Lu8AsP3Sb4 (I4/mmm), on the lattice of Sc8AsP3Sb4; DFT (r2SCAN); density of states N(E) averaged over approximately EF ± 0.4 eV: 0.109 states/eV per atom
NbCo4Al3 (I4/mmm, #139); DFT-PBEsol; calculated Eg: 0.00 eV